formula  system  theory  remark  direction-averaged optical permittivity
tetragonal polymorph of ZrO2 (P42/nmc) with silicon replacing 6.25% of the host cations  on a (111) polar-phase template at -3% epitaxial strain, in its own energetically favored orientation, one Zr30Si2O64 quasirandom configuration  r2SCAN meta-GGA  not checked against measurements; the tetragonal cell is distorted, and is tetragonal only on average  4.90
monoclinic P21/c phase of HfO2 with 12.5% of its cations replaced by Ce plane by plane in adjacent cation planes normal to a of the polar phase  σ = 0, Hf28Ce4O64 supercell  HSE06 hybrid DFT  not checked against measurements  4.40
Pca2_1 ZrO2:(Y,Ti) with 12.5% Y and 6.25% Ti on the cation sublattice and 3.12% charge-compensating V_O on the O sublattice  zero external stress, random alloy modelled by one Zr26Y4Ti2O62 SQS  HSE06 hybrid DFT  not checked against measurements; the polar phase is strongly distorted  4.59
tetragonal (P42/nmc) HfO2:Al with Al at a cation-site fraction of 6.25% and compensating V_O at an O-site fraction of 1.56%  on a (111) polar-phase template at +1% epitaxial strain, in its own energetically favored orientation, one Hf30Al2O63 quasirandom configuration  DFT-LDA  not checked against measurements; the tetragonal cell is distorted, and is tetragonal only on average  5.03
monoclinic (P21/c) ZrO2 where Al and Gd occupy 3.12% and 3.12% of the cation sites and compensating vacancies occupy 1.56% of the O sites  zero external stress, random alloy modelled by one Zr30AlGdO63 SQS  r2SCAN+rVV10  not checked against measurements  4.81
monoclinic (P21/c) HfO2 where La and Ge occupy 12.5% and 6.25% of the cation sites and compensating vacancies occupy 3.12% of the O sites  zero external stress, random alloy modelled by one Hf26La4Ge2O62 SQS  r2SCAN meta-GGA  not checked against measurements; the monoclinic phase is strongly distorted  4.49
tetragonal (P42/nmc) ZrO2 with Ce on 12.5% of the cation sites  clamped to the polar phase's (001) plane at +2% biaxial strain, in its own lowest orientation, one quasi-random Zr28Ce4O64 cell  r2SCAN meta-GGA  not checked against measurements; the tetragonal cell is distorted, and is tetragonal only on average  5.05
scandium- and fluorine-doped tetragonal HfO2 (space group P42/nmc) with Sc on 6.25% of the cation sites and F on 3.12% of the anion sites  zero external stress, random alloy modelled by one Hf30Sc2O62F2 SQS  DFT-LDA  not checked against measurements  5.13
ZrO2:Be (3.12 cat%) in the monoclinic P21/c phase with compensating V_O on 1.56% of sites  zero external stress, random alloy modelled by one Zr31BeO63 SQS  r2SCAN meta-GGA  not checked against measurements  4.77
Y,Sc-codoped t-Hf0.5Zr0.5O2 (P42/nmc) with 6.25% Y and 6.25% Sc on the cation sublattice and 3.12% of O sites vacant for charge compensation  zero external stress, random alloy modelled by one Hf14Zr14Y2Sc2O62 SQS  r2SCAN+rVV10  not checked against measurements; the tetragonal cell is distorted, and is tetragonal only on average  4.83
gadolinium-doped Hf0.5Zr0.5O2 in the polar Pca2_1 phase, Gd on 6.25% of cation sites with compensating V_O on 1.56% of O sites  zero external stress, random alloy modelled by one Hf15Zr15Gd2O63 SQS  r2SCAN meta-GGA  not checked against measurements  4.81
monoclinic (P21/c) ZrO2 with La on 6.25% of the cation sites, Al on 6.25% of the cation sites and compensating vacancies on 3.12% of the O sites  stress-free, one quasi-random Zr28La2Al2O62 cell  DFT (PBEsol)  not checked against measurements  5.15
tetragonal ZrO2 (P42/nmc) whose O sites are 1.56% vacant, uncompensated  lattice-matched to the (001) plane of the polar phase at 0% biaxial strain, in its own lowest-energy orientation, Zr32O63 supercell  r2SCAN+rVV10  not checked against measurements  5.27
ZrO2:In,Nb (12.5 and 12.5 cat%, respectively) in the monoclinic P21/c phase  zero external stress, random alloy modelled by one Zr24In4Nb4O64 SQS  DFT-LDA  not checked against measurements  5.47
polar Pca2₁ HfO2 with cation-site fractions of 6.25% In and 6.25% Ta  zero external stress, random alloy modelled by one Hf28In2Ta2O64 SQS  r2SCAN meta-GGA  not checked against measurements  4.75
polar orthorhombic (Pca21) ZrO2 with Ge on 3.12% of the cation sites and Ti on 3.12% of the cation sites  stress-free, one quasi-random Zr30GeTiO64 cell  DFT-LDA  not checked against measurements  5.54
monoclinic (P21/c) HfO2 with La on 12.5% of the cation sites and Ta on 12.5% of the cation sites  stress-free, one quasi-random Hf24La4Ta4O64 cell  r2SCAN+rVV10  not checked against measurements  4.74
tetragonal (P42/nmc) Hf0.75Zr0.25O2  stress-free, one quasi-random Hf24Zr8O64 cell  HSE06 hybrid DFT  not checked against measurements  4.54
tetragonal (P42/nmc) HfO2 with Gd on 6.25% of the cation sites, Sc on 6.25% of the cation sites and compensating vacancies on 3.12% of the O sites  stress-free, one quasi-random Hf28Gd2Sc2O62 cell  DFT (PBEsol)  not checked against measurements; the tetragonal cell is distorted, and is tetragonal only on average  5.07
gallium- and fluorine-doped tetragonal ZrO2 (space group P42/nmc) with Ga on 6.25% of the cation sites and F on 3.12% of the anion sites  zero external stress, random alloy modelled by one Zr30Ga2O62F2 SQS  HSE06 hybrid DFT  not checked against measurements; the tetragonal cell is distorted, and is tetragonal only on average  4.54
gadolinium- and fluorine-doped tetragonal Hf0.5Zr0.5O2 (space group P42/nmc) with Gd on 3.12% of the cation sites and F on 1.56% of the anion sites  zero external stress, random alloy modelled by one Zr16Hf15GdO63F SQS  DFT-LDA  not checked against measurements  5.36
polar orthorhombic (Pca21) Hf0.5Zr0.5O2 with Zn on 6.25% of the cation sites and compensating vacancies on 3.12% of the O sites  stress-free, one quasi-random Hf15Zr15Zn2O62 cell  DFT (PBEsol)  not checked against measurements  5.24
tetragonal (P42/nmc) ZrO2 with Sr on 3.12% of the cation sites and compensating vacancies on 1.56% of the O sites  clamped to the polar phase's (111) plane at +2% biaxial strain, in its own lowest orientation, one quasi-random Zr31SrO63 cell  DFT (PBEsol)  not checked against measurements; the tetragonal cell is distorted, and is tetragonal only on average  5.45
polar orthorhombic (Pca21) Hf0.5Zr0.5O2 with Sn on 12.5% of the cation sites  zero external stress, random alloy modelled by one Hf14Zr14Sn4O64 SQS  DFT-LDA  not checked against measurements  5.30
tetragonal polymorph of HfO2 (P42/nmc) with germanium replacing 18.8% of the host cations  zero external stress, random alloy modelled by one Hf26Ge6O64 SQS  r2SCAN+rVV10  not checked against measurements; the tetragonal cell is distorted, and is tetragonal only on average  4.60
monoclinic (P21/c) ZrO2 where Al and Ge occupy 6.25% and 3.12% of the cation sites and compensating vacancies occupy 1.56% of the O sites  zero external stress, random alloy modelled by one Zr29Al2GeO63 SQS  r2SCAN meta-GGA  not checked against measurements  4.71
tetragonal (P42/nmc) ZrO2 with N on 3.12% of the anion sites and compensating vacancies on 1.56% of the O sites  clamped to the polar phase's (111) plane at +2% biaxial strain, in its own lowest orientation, Zr32O61N2 cell  DFT (PBEsol)  not checked against measurements; the tetragonal cell is distorted, and is tetragonal only on average  5.60
polar orthorhombic (Pca21) ZrO2 with Be on 9.38% of the cation sites and compensating vacancies on 4.69% of the O sites  stress-free, one quasi-random Zr29Be3O61 cell  r2SCAN+rVV10  not checked against measurements; a more distorted form of the stress-free polar phase is lower  4.78
tetragonal (P42/nmc) Hf0.5Zr0.5O2:Al with Al at a cation-site fraction of 12.5% and compensating V_O at an O-site fraction of 3.12%  on a (001) polar-phase template at 0% epitaxial strain, in its own energetically favored orientation, one Hf14Zr14Al4O62 quasirandom configuration  DFT (PBEsol)  not checked against measurements; the tetragonal cell is distorted, and is tetragonal only on average  5.08
tetragonal (P42/nmc) ZrO2 with La on 6.25% of the cation sites and H on 3.12% of the anion sites  stress-free, one quasi-random Zr30La2O62H2 cell  DFT (PBEsol)  not checked against measurements  5.58
tetragonal (P42/nmc) ZrO2 with Ge on 12.5% of the cation sites, the dopants occupying adjacent cation planes in turn, normal to the b axis of the polar phase  σ = 0, Zr28Ge4O64 supercell  r2SCAN meta-GGA  not checked against measurements  4.98
polar orthorhombic (Pca21) Hf0.5Zr0.5O2 with Si on 6.25% of the cation sites  zero external stress, random alloy modelled by one Hf15Zr15Si2O64 SQS  DFT (PBEsol)  not checked against measurements  5.19